{"compound": "gas-phase EI fragmentation pathway MnI(CO)₅ + e⁻ → [MnI(CO)₄]⁺ + CO + 2e⁻", "method": "r2SCAN-D4//ωB97X-D3(BJ)", "remark": "not checked against measurements; a ground state's spin is unsure", "thermochemical threshold at 0 K [eV]": 10.67}
{"compound": "the gas-phase dissociative electron attachment e⁻ + AlCl(NH2)2 → Al(NH2)2 + Cl⁻", "method": "B2GP-PLYP-D3(BJ)//ωB97X-D3(BJ)", "remark": "not checked against measurements", "thermochemical threshold at 0 K [eV]": 1.68}
{"compound": "gas-phase dissociative ionization e⁻ + SiH2F(NsBu2) → SiH2F + NsBu2⁺ (rearranged) + 2 e⁻", "method": "r2SCAN-D4//ωB97X-D3(BJ)", "remark": "not checked against measurements", "thermochemical threshold at 0 K [eV]": 8.43}
{"compound": "gas-phase dissociative electron attachment e⁻ + SnH2(NMe2)2 → SnH(NMe2)2 + H⁻", "method": "ωB97M-V//ωB97X-D3(BJ)", "remark": "not checked against measurements", "thermochemical threshold at 0 K [eV]": 2.22}
{"compound": "gas-phase dissociative ionization e⁻ + HfMeF2 → HfMeF⁺ + F + 2 e⁻", "method": "CCSD(T)//ωB97X-D3(BJ)", "remark": "not checked against measurements", "thermochemical threshold at 0 K [eV]": 13.81}
{"compound": "electron-induced loss of a singly charged oxygen cation from gas-phase SOF leaving neutral SF and 2 free electrons", "method": "CCSD(T)//ωB97X-D3(BJ)", "remark": "not checked against measurements", "thermochemical threshold at 0 K [eV]": 18.79}
{"compound": "gas-phase electron-impact dissociative ionization e + CClBrI → CClI⁺ + Br + 2e", "method": "r2SCAN-D4//ωB97X-D3(BJ)", "remark": "not checked against measurements", "thermochemical threshold at 0 K [eV]": 10.89}
{"compound": "the gas-phase dissociative ionization e⁻ + Ta(NtBu)(NEtMe)3 → Ta(NEtMe)3 + NtBu⁺ (rearranged) + 2 e⁻", "method": "B2GP-PLYP-D3(BJ)//ωB97X-D3(BJ)", "remark": "not checked against measurements", "thermochemical threshold at 0 K [eV]": 12.51}
{"compound": "electron-induced loss of a singly charged hydrogen cation from gas-phase AlH₂Br leaving neutral AlHBr and 2 free electrons", "method": "CCSD(T)//ωB97X-D3(BJ)", "remark": "not checked against measurements", "thermochemical threshold at 0 K [eV]": 17.15}
{"compound": "the gas-phase dissociative ionization e⁻ + CH3CF2CH3 → CH3CFCH3 + F⁺ + 2 e⁻", "system": "parent molecule: 2,2-difluoropropane", "method": "B2GP-PLYP-D3(BJ)//ωB97X-D3(BJ)", "remark": "this method's mean absolute error is over its lab check's limit", "thermochemical threshold at 0 K [eV]": 22.48}
{"compound": "the gas-phase dissociative ionization e⁻ + CHF2CF2 → C2F4⁺ + H + 2 e⁻", "system": "parent molecule: 1,1,2,2-tetrafluoroethyl radical", "method": "B2GP-PLYP-D3(BJ)//ωB97X-D3(BJ)", "remark": "not checked against measurements", "thermochemical threshold at 0 K [eV]": 12.00}
{"compound": "the gas-phase dissociative ionization e⁻ + Ir(CO)(PMe3) → Ir(PMe3) + CO⁺ + 2 e⁻", "method": "PBE0-D3(BJ)//ωB97X-D3(BJ)", "remark": "not checked against measurements", "thermochemical threshold at 0 K [eV]": 16.49}